## Y2CF2 in P-3m1, (11-20) facet, 10.9 Å film
DFT-HSE06 results
calculated band gap: 1.8 eV

## Ba4P2O in Cmce, (110) facet, 13.0 Å film
vdW-DF-C09 results
calculated band gap: 1.2 eV

## Fe2Ir3 in R-3m, (10-11) facet, 4.6 Å film
DFT-PBEsol results
calculated band gap: 0.0 eV

## Hf2N in Pnnm, (010) facet, 8.2 Å film
optB88-vdW results
calculated band gap: 0.0 eV